Simulation summary

crystal; case; theory; remark; result
H-Si-N glass (34 at.% Si and 32 at.% N, balance H, mass density 2.326 g cm⁻³); -; r2SCAN+rVV10; a learned potential made the glass; "elastic modulus 114.293 GPa; mean bond length 1.758 angstrom; ΔE_f -0.607 eV/atom; pressure (p) 2.841 GPa"
Zr0.59Hf0.41Ox glass; -; r2SCAN+rVV10; a learned potential made the glass; "harmonic vibrational heat capacity per unit mass at 500 K 0.421 J/(g K); harmonic vibrational heat capacity per unit mass at 600 K 0.435 J/(g K)"
Hf–Si–N–O glass (18.2 at.% Hf, 18.2 at.% Si, 18.2 at.% N and 45.5 at.% O); C_{i}; HSE; "this method missed its lab check in oxides; a learned potential made the glass"; "standard deviation over sites of the vertical charge transition level above the VBM, charge -1 to -2 0.56 eV; standard deviation over sites of the vertical charge transition level above the VBM, charge -2 to -1 0.56 eV"
Hf0.4La0.25Ta0.23Sr0.12O1.87 glass; -; r2SCAN+rVV10; a learned potential made the glass; "harmonic vibrational heat capacity per unit mass at 500 K 0.344 J/(g K); harmonic vibrational heat capacity per unit mass at 600 K 0.354 J/(g K)"
In0.54Sn0.4Si0.06O1.73 glass; -; r2SCAN+rVV10; a learned potential made the glass; "site-averaged In Born charge 3.34 e; site-averaged O Born charge -2.09 e; site-averaged Si Born charge 3.34 e; site-averaged Sn Born charge 4.03 e"
Fe0.59Co0.23Al0.06B0.12 glass; -; r²SCAN; a learned potential made the glass; "mass density 7.410 g/cc; CN_avg 12.33; mean bond length 2.509 angstrom; ΔE_f 0.015 eV/atom"
Si0.42Al0.34Mg0.24O1.59 glass; -; r2SCAN+rVV10; "a learned potential made the glass; this method failed its lab check; its conductivities tend to be low"; "κ_AF(300 K) 1.09 W/m-K; coefficient of thermal diffusivity at 300 K 0.501 mm²/s"
Sn0.76Zn0.13Ge0.11O1.87 glass; -; r2SCAN+rVV10; "a learned potential made the glass; this method failed its lab check; its conductivities tend to be low"; "κ_AF(100 K) 0.430 W/m-K; κ_AF(150 K) 0.575 W/m-K; κ_AF(200 K) 0.675 W/m-K; κ_AF(250 K) 0.746 W/m-K; κ_AF(400 K) 0.857 W/m-K; κ_AF(500 K) 0.891 W/m-K"
La0.85Al0.15O1.5 glass; -; r2SCAN+rVV10; a learned potential made the glass; "300 K min. thermal conductivity (Cahill-Pohl) 0.71 W/m-K; high-temperature amorphous limit of thermal conductivity (Cahill–Pohl) 0.76 W/m-K; longitudinal sound speed c_L 4.42 km/s; shear wave velocity 2.24 km/s"
Sn0.78Al0.22O1.89 glass; -; r2SCAN+rVV10; a learned potential made the glass; "site-averaged Al Born charge 2.96 e; site-averaged O Born charge -2.03 e; site-averaged Sn Born charge 4.09 e"
Ga0.05Ge0.23Se0.72 glass; -; r2SCAN+rVV10; a learned potential made the glass; "harmonic vibrational heat capacity per unit mass at 100 K 0.218 J/(g K); harmonic vibrational heat capacity per unit mass at 150 K 0.263 J/(g K); harmonic vibrational heat capacity per unit mass at 200 K 0.286 J/(g K); harmonic vibrational heat capacity per unit mass at 250 K 0.298 J/(g K); harmonic vibrational heat capacity per unit mass at 300 K 0.305 J/(g K); harmonic vibrational heat capacity per unit mass at 400 K 0.313 J/(g K)"
Ge0.32Te0.68 glass; -; r2SCAN+rVV10; "a learned potential made the glass; its conductivities tend to be high"; "300 K min. thermal conductivity (Cahill-Pohl) 0.25 W/m-K; high-temperature amorphous limit of thermal conductivity (Cahill–Pohl) 0.26 W/m-K; longitudinal sound speed c_L 2.29 km/s; shear wave velocity 1.25 km/s"